Computed values

With DFT-r2SCAN, we obtain for CsLa(CO3)2 [C2/c] an energy of the self-trapped electron level below the conduction band edge of 3.37 eV and an electron self-trapping energy of 0.95 eV.